DFT results

With r2SCAN+rVV10, we obtain for a surface O atom (bonded to H and Al, and to Zr of the adsorbate; donating an H bond to O; level with the adsorbate-free surface's top heavy atom; one of 3 alike) beside intact adsorbed ZrCl4 on AlN(0001) with 0.75 ML OH and 0.25 ML H2O together capping every top Al atom (surface concentration Γ = 1.00 nm⁻²) (remark: the slab has an unscreened polarization field; the surface is metastable, as it has a lower form; partly dissociated, with a bond stretched by over 18%; a bond of the surface opens) a bond length O-H of 0.98 Å, a bond length O-Al of 1.78 Å, a bond length O-Zr (to the adsorbate) of 2.26 Å and a hydrogen-bond length from H to its acceptor (donated to O) of 2.03 Å.

With r2SCAN+rVV10, we obtain for a surface O atom (bonded to H and Ti, and to Ti of the adsorbate; donating an H bond to O; 0.1 Å above the adsorbate-free surface's top heavy atom) beside the adsorbed product of the step O-TiI3* + H2O → O-TiI2(OH)* + HI (earlier: TiI4 binds at O-H and loses I as HI) on hydroxyl-covered anatase TiO2(001) with a terminal OH density of 4.7 × 10¹⁴ cm⁻² (surface concentration Γ = 0.78 nm⁻²) (remark: the real surface's full reconstruction is left out; the product may have lower forms) a bond length O-H of 0.99 Å, a bond length O-Ti of 2.03 Å, a bond length O-Ti (to the adsorbate) of 1.94 Å and a hydrogen-bond length from H to its acceptor (donated to O) of 1.64 Å.

Calculations on an O atom (in C4H13N2O3Si; bonded to H and O; accepting an H bond from O, donating an H bond to O) of the adsorbed product of the step O-SiH(NMe2)2* + O3 → O-Si(NMe2)2(OOOH)* (earlier: SiH(NMe2)3 binds at O-H and loses NMe2 as HNMe2) on low-cristobalite SiO2 (101) facet terminated by single silanols at 4.9/nm² (surface concentration Γ = 0.61 nm⁻²) with r2SCAN+rVV10 (remark: the product may have lower forms) yield a bond length O-H of 0.98 Å, a bond length O-O of 1.41 Å, a hydrogen-bond length from H to its acceptor (accepted from O) of 1.98 Å, a hydrogen-bond length from H to its acceptor (donated to O) of 2.20 Å and a height above the adsorbate-free surface's top heavy atom of 1.3 Å.